DFT results

When the LiCaP(100) surface (Pnma, no. 62) is calculated with r2SCAN, the surface energy is 0.9 J/m2. When the Ni2GeP(210) surface (Pbcm, no. 57) (NSP calculation) is calculated with r2SCAN, the surface energy is 1.3 J/m2. We ran r2SCAN+rVV10 on the In7Te(911) surface (Cmmm, no. 65) (remark: perhaps lowered by a distortion) and found that its surface energy is 0.4 J/m2. When the tetragonal PdO(101) surface is calculated with r2SCAN, the surface energy is 1.1 J/m2. We ran r2SCAN+rVV10 on the (114) surface of CuHgTe2 (I-42d) and found that its surface energy is 0.4 J/m2. We ran r2SCAN on the kesterite AgCuZnSnSe4(101) surface and found that its surface energy is 0.3 J/m2. When the RbKSiO3(20-1) surface (C2/m, no. 12) is calculated with r2SCAN, the surface energy is 0.4 J/m2. We ran r2SCAN+rVV10 on the Sc4AsTe3(100) surface (I4/mmm, no. 139) and found that its surface energy is 0.6 J/m2.